Calculated properties

RPBE//rev-vdW-DF2 predicts that the reaction N2H4* → NH2NH* + H* on Ru(10-15) precovered with 2.2 tmm per nm² (1.35 nm² cell, tmm: trimethylenemethane) (remark: the layer has a lower arrangement that the search missed; counts from the reactant's rearranged layer; the search may have missed a lower arrangement of the layer; any barrier to entering the layer is left out) has a transition-state level on the energy profile, with the gas-phase reactant as zero of -0.24 eV.
r²SCAN+rVV10//rev-vdW-DF2 predicts that the reaction Mo(CH2CHCH2)Cp(CO)2* → MoCp(CO)2* + CH2CHCH2* on Mo(321) precovered with 10.8 NH per nm² (1.67 nm² cell) (remark: the same calculation in rev-vdW-DF2 missed its lab check on clean surfaces' barriers; only an estimate, as no saddle converged) has a transition-state level on the energy profile, with the gas-phase reactant as zero of 0.43 eV.